Simulation summary

monoclinic GaIn3SeS3 (No. 6) (-3% equibiaxial strain in (001)) was studied in DFT-r2SCAN, where its energy relative to the unstrained cell equals 8.331 meV/atom and its mean in-plane stress, positive in tension equals -1.911 GPa.

Within r²SCAN+D4, zinc-blende boron phosphide (shear strain of +1.5% between the [110] and [001] directions) is found to have an energy relative to the unstrained cell of 1.636 meV/atom and a shear stress of 3.043 GPa.

orthorhombic AgCu3Cs4 (No. 25) (+1% equibiaxial strain in (001)) was studied in r²SCAN+D3(BJ)-ATM, where its energy relative to the unstrained cell equals 0.503 meV/atom and its mean in-plane stress, positive in tension equals 0.211 GPa.

monoclinic niobium diphosphide (No. 12) (uniaxially strained by +1.2% along [010]) was studied in PET-OMat-S (machine-learned potential), where its energy relative to the unstrained cell equals 1.381 meV/atom and its uniaxial stress, positive in tension equals 2.236 GPa.

rhombohedral In7P2As3Sb2 (No. 160) (uniaxially strained by -1.5% along [1-100]) was studied in DFT-HSE06, where its energy relative to the unstrained cell equals 1.793 meV/atom and its uniaxial stress, positive in tension equals -1.255 GPa.

Within DFT-PBEsol, ScAlN2 (P4/mmm) (-1.2% biaxial strain in the (001) plane) is found to have an energy relative to the unstrained cell of 4.506 meV/atom and a mean in-plane stress, positive in tension of -6.032 GPa.

Within rVV10, monoclinic Ge2SSe3 (No. 8) (-2.4% equibiaxial strain in (001)) is found to have an energy relative to the unstrained cell of 6.608 meV/atom and a mean in-plane stress, positive in tension of -1.600 GPa.

orthorhombic SrBaO4 (No. 65) (-1% equibiaxial strain in (100)) was studied in PBEsol+D3, where its energy relative to the unstrained cell equals 1.826 meV/atom and its mean in-plane stress, positive in tension equals -2.026 GPa.

rhombohedral CoSrF6 (No. 166) (uniaxially strained by +0.75% along [1-100]) was studied in DFT-PBEsol (remark: doubtful), where its energy relative to the unstrained cell equals 0.120 meV/atom and its uniaxial stress, positive in tension equals 0.345 GPa.

rhombohedral Ga3In2NAs4 (No. 160) (+3% biaxial strain parallel to (0001), zero out-of-plane strain) was studied in r²SCAN+rVV10, where its energy relative to the unstrained cell equals 21.09 meV/atom and its mean in-plane stress, positive in tension equals 4.777 GPa.

Within rVV10, trigonal PtZrSSe3 (No. 156) (+2.25% biaxial strain parallel to (0001), zero out-of-plane strain) is found to have an energy relative to the unstrained cell of 11.43 meV/atom and a mean in-plane stress, positive in tension of 3.335 GPa.

cubic IrTaSi (No. 216) (-2.25% equibiaxial strain in (001)) was studied in TPSS, where its energy relative to the unstrained cell equals 14.76 meV/atom and its mean in-plane stress, positive in tension equals -6.085 GPa.

Within DFT-r2SCAN, In2GaAsSb2 (P3m1) (-0.75% biaxial strain in the (0001) plane) is found to have an energy relative to the unstrained cell of 1.185 meV/atom and a mean in-plane stress, positive in tension of -0.831 GPa.

Within PET-MAD-S 1.6 (machine-learned potential), trigonal InScYN3 (No. 156) (-2.25% equibiaxial strain in (10-10)) is found to have an energy relative to the unstrained cell of 15.66 meV/atom and a mean in-plane stress, positive in tension of -9.100 GPa.

Within TM, BaLaNO (R3m) (+1.5% biaxial strain in the (10-10) plane) is found to have an energy relative to the unstrained cell of 3.001 meV/atom and a mean in-plane stress, positive in tension of 1.899 GPa.

Within DFT-PBEsol, SrCa4CdSe6 (C2/m) (-1.2% biaxial strain in the (010) plane) is found to have an energy relative to the unstrained cell of 2.361 meV/atom and a mean in-plane stress, positive in tension of -1.253 GPa.